First-principles data

1. NiAl (Pm-3m), step along [011] on the Al-ended (100) surface, unreconstructed, one layer high, from the vicinal (2 -1 1) surface with terraces 4.0 Å wide, third lowest-energy edge termination in PBEsol at midway chemical potentials, whose least coordinated atom is Al with 4 neighbours, with 1 more Al atom per period than the crystal and its terraces would have, for the Al atom with 13 neighbours within 2.98 Å: DFT-PBEsol atomic shift from the bulk-truncated position perpendicular to the vicinal plane (positive toward the vacuum) 0.05 Å, average relative bond-length change Δd/d$_{bulk}$ 0.1 %
2. elementary step SiH$_4$* + Cl* → SiH$_3$* + HCl* on Cu(111): r²SCAN+rVV10//rev-vdW-DF2 (remark: the same calculation in rev-vdW-DF2 missed its lab check) activation energy E$_a$ (reference: reactants adsorbed separately) 1.02 eV
3. β-Si$_3$N$_4$ (P6$_3$/m), Ti interstitial (Ti$_\text{i}$), most stable configuration of each charge state: DFT (r2SCAN) (remark: the supercell may bias an open shell's anisotropy; not checked against measurements) lowest principal value of the elastic dipole tensor for q = +1, E$_F$ = E$_{VBM}$ (positive = expansive) 4.5 eV, middle principal elastic dipole moment at charge +1, Fermi level at VBM (sign convention: positive expands the crystal) 4.8 eV, elastic dipole tensor, max. principal value (q = +1, E$_F$ at VBM, > 0 for expansion) 4.8 eV
4. gas-phase DI channel e⁻ + NiHCl → 2e⁻ + NiCl⁺ + H: PBE0-D3(BJ)//ωB97X-D3(BJ) (remark: not checked against measurements) thermodynamic energy threshold E$_{thr}$ at 0 K 11.46 eV
5. the reaction SiC* → C* + Si* on Co/Si-terminated CoSi(100): rev-vdW-DF2 C–Si distance in the transition state, breaking bond 2.88 Å, rigid-slab imaginary frequency at the first-order saddle point, given as a positive number 81 cm^-1, net atomic Bader charges summed over the adsorbate in the transition state -1.56 e, zero-point energy contribution to the forward activation barrier -0.02 eV
6. clean Mo(110), MoCl5 adsorbed on a full inhibitor layer of trimethoxy(propyl)silane (bound by Si(nPr)(OMe)3 → SiC5H13O2* + CH2O* + ½ H2; 2.0 per nm²), less one molecule per cell,, 1.54 nm² periodic slab model: transition-state theory on r²SCAN+rVV10 (remark: not checked against measurements; with estimated vibrations) Arrhenius parameter E$_a$ of molecular desorption at 400 °C 7.14 eV, log10 of the pre-exponential factor for molecular desorption in s⁻¹ at 400 °C 18.1, common logarithm of k$_{des}$ in s⁻¹ for the molecularly adsorbed species leaving intact at 250 °C -50.7, common logarithm of k$_{des}$ in s⁻¹ for the molecularly adsorbed species leaving intact at 400 °C -35.4, common logarithm of k$_{des}$ in s⁻¹ for the molecularly adsorbed species leaving intact at 550 °C -25.7
7. gas-phase reaction HfCp2Br2 → HfCp2Br + Br: a collision-limit estimate on r²SCAN-D4//PBE0-D3(BJ) (remark: not checked against measurements) upper-bound log10 k(p→∞) at 200 °C, with k in s⁻¹ -24.4, upper-bound log10 k(p→∞) at 300 °C, with k in s⁻¹ -17.1, upper-bound log10 k(p→∞) at 400 °C, with k in s⁻¹ -12.1
8. interstitial O in amorphous In-Ga-Zn oxide (In:Ga:Zn = 3:2:1), at a site where it rests at charge 0 as a peroxide ion, with O bonded to In at 2.11 Å, In at 2.34 Å, In at 2.56 Å, and O bonded to In at 2.17 Å, In at 2.26 Å, In at 2.31 Å: HSE06 (relaxed in HSE06) (remark: a learned potential made the glass; not checked against measurements, and a related check on crystals missed; the RPA puts such levels lower in energy; one site in one model; includes a lasting rearrangement of the glass) (0/2-) thermodynamic transition level below the conduction band edge 1.02 eV
9. CH$_3$NH$_2$ on Ru(0001): rev-vdW-DF2 ΔZPE of adsorption 0.08 eV, net adsorbate charge (Bader partitioning of the electron density) 0.12 e, change in work function due to adsorption of one adsorbate per 1.02 nm² -0.95 eV, highest harmonic vibrational frequency of the adsorbate 3379 cm^-1
10. tetragonal (P42/nmc) ZrO2 with La on 12.5% of the cation sites and compensating vacancies on 3.12% of the O sites, with the dopants filling adjacent cation planes in turn, normal to the polar phase's c axis, stress-free, Zr28La4O62 cell: hybrid DFT (HSE06) (remark: not checked against measurements; the tetragonal cell is distorted, and is tetragonal only on average) average high-frequency dielectric constant ε$_∞$ 4.61
11. gas-phase reaction MoO2Br2 + SiH(NH2)3 → MoH(O)(OSi(NH2)3)Br2, second reactant: a molecular model of a hydride on nitride; surface modeled: silicon nitride: transition-state theory with Eckart tunneling on PBE0-D3(BJ)//ωB97X-D3(BJ) (ωB97X-V for some structures) (remark: not checked against measurements; another of the model's groups binds in the highest saddle, which may lie too low) log10(k$_∞$/cm³ molecule⁻¹ s⁻¹) at 100 °C -18.2, log10(k$_∞$/cm³ molecule⁻¹ s⁻¹) at 200 °C -17.8, log10(k$_∞$/cm³ molecule⁻¹ s⁻¹) at 300 °C -17.6, log10(k$_∞$/cm³ molecule⁻¹ s⁻¹) at 400 °C -17.4
12. dimerized Ge(100)-(2×1) with one terminal Ge-H bond per dimer atom, etch step (*Ge)2GeF2 + HCl(g) → (*Ge)GeClF2 + *GeH (HCl breaking the Ge-Ge back bond; once the site has reacted with 1 HF), lateral cell size: 1.28 nm²: r²SCAN+rVV10 (remark: its k-points omit Γ, so the gap may be too wide) HOMO level of the slab before the etch step (E$_{vac}$ = 0) -5.26 eV, LUMO level of the slab before the etch step (E$_{vac}$ = 0) -3.79 eV